DFT results

| Formula | Case | Functional | Remark | Result |
|---|---|---|---|---|
| bare Ru(0001) | C atom (bonded to 3 H and Si; one of 3 alike) of intact adsorbed SiMe3Cl, coverage 0.99 per nm² | r2SCAN ΔSCF on r2SCAN+rVV10 geometries | its lab check passed, but had no case like this; at best metastable, as a reacted form is lower | C 1s XPS peak position on a Fermi-referenced binding-energy scale calibrated with one measured line 284.23 eV |
| α-cristobalite SiO2(101) with 4.9 single silanols per nm² | C atom (bonded to 3 H and Al) of intact adsorbed AlMe, coverage 0.61 per nm² | PBEsol ΔSCF on r2SCAN+rVV10 geometries | its lab check passed, but had no case like this | C 1s binding energy (referenced to the vacuum level of the adsorbate-free surface, calibrated to one measured line) 288.47 eV |
| amorphous HfO2 with 6.7 OH groups/nm² | C atom (bonded to H, O and C) of intact adsorbed benzaldehyde, coverage 0.84 per nm² | HSE06 ΔSCF on r2SCAN+rVV10 geometries | its lab check passed, but had no case like this; one small patch, and a learned potential made the glass; less sure, as electrons probably drifted into a level that the hole pulls down | C 1s binding energy (referenced to the vacuum level of the adsorbate-free surface, calibrated to one measured line) 292.34 eV |
| clean NiAl(110) | C atom (bonded to 2 H, N and C) of intact adsorbed HNEtMe, coverage 1.08 per nm² | PBEsol ΔSCF on r2SCAN+rVV10 geometries | its lab check passed, but had no case like this; the hole is probably overscreened in this small cell | C 1s XPS peak position on a Fermi-referenced binding-energy scale calibrated with one measured line 286.04 eV |
| gaseous 1,3-cyclohexadiene (chd) | C atom (bonded to H and 2 C; C-C 1.34 to 1.46 Å; one of 2 alike), isolated molecule | r2SCAN ΔSCF on r2SCAN+rVV10 geometries | - | C 1s binding energy (referenced to the vacuum level, calibrated to one measured line) 290.20 eV; C 1s CLS relative to C coordinated to 4 H in an isolated CH4 molecule -0.64 eV; C 1s XPS shift due to initial-state effects, relative to C with 4 bonded H neighbors in CH4 vapor 0.49 eV; C 1s final-state shift (screening part only) vs. C bonded to 4 H in CH4(g) -1.13 eV |
| bare Ir(111) | C atom (bonded to 3 H and N; one of 2 alike) of intact adsorbed SiMe3(NMe2), coverage 0.98 per nm² | PBEsol ΔSCF on r2SCAN+rVV10 geometries | its lab check passed, but had no case like this | C 1s XPS peak position on a Fermi-referenced binding-energy scale calibrated with one measured line 285.03 eV |
| H/Si0.5Ge0.5(100)-(2×1) with two H per dimer, one on each atom | C atom (in CH3; bonded to 3 H, and to Si of the surface) of reacted CH2 (turned into CH3 (with H from the slab, on Si)), coverage 0.82 per nm² | r2SCAN ΔSCF on r2SCAN+rVV10 geometries | one random arrangement of the alloy; other products may be lower | C 1s binding energy (referenced to the vacuum level of the adsorbate-free surface, calibrated to one measured line) 288.76 eV |
| bare RuAl(110) | C atom (in CH3; bonded to 3 H, and to 2 Ru of the surface) of reacted SiMe3Cl (split into C2H6Si (on Ru), CH3 (on Ru) and Cl (on Al and Ru)), coverage 1.00 per nm² | r2SCAN ΔSCF on r2SCAN+rVV10 geometries | its lab check passed, but had no case like this; other products may be lower | C 1s XPS peak position on a Fermi-referenced binding-energy scale calibrated with one measured line 283.82 eV |
| gaseous diethyl ether (Et2O) | C atom (bonded to 2 H, O and C; one of 2 alike), isolated molecule | PBEsol ΔSCF on r2SCAN+rVV10 geometries | - | C 1s binding energy (referenced to the vacuum level, calibrated to one measured line) 292.01 eV; C 1s CLS relative to C coordinated to 4 H in an isolated CH4 molecule 1.17 eV |
| hydroxylated anatase TiO2(001), with 4.7 terminal OH per nm² | C atom (in C4H12N, which has no bond to the surface; bonded to 2 H, N and C) of reacted BuNH2 (turned into C4H12N (with H from the slab, with no bond to the surface)), coverage 0.78 per nm² | r2SCAN ΔSCF on r2SCAN+rVV10 geometries | the real surface's full reconstruction is left out; other products may be lower | C 1s binding energy (referenced to the vacuum level of the adsorbate-free surface, calibrated to one measured line) 292.21 eV |
| (10-10) surface of β-Si3N4 with NH2 and NH coverages of 4.5 and 4.5 nm⁻² | C atom (in C3H9Si; bonded to 3 H and Si; one of 3 alike) of the adsorbed product of the step N-H* + SiMe3(NMe2) → N-SiMe3* + HNMe2, coverage 0.76 per nm² | HSE06 ΔSCF on r2SCAN+rVV10 geometries | its lab check passed, but had no case like this; the product may have lower forms | C 1s binding energy (referenced to the vacuum level of the adsorbate-free surface, calibrated to one measured line) 288.66 eV |
| bare Cu(111) | C atom (bonded to H and 2 C, and to Cu of the surface; one of 2 alike) of intact adsorbed benzaldehyde, coverage 1.14 per nm² | RPBE ΔSCF on r2SCAN+rVV10 geometries | its lab check passed, but had no case like this | C 1s XPS peak position on a Fermi-referenced binding-energy scale calibrated with one measured line 284.43 eV |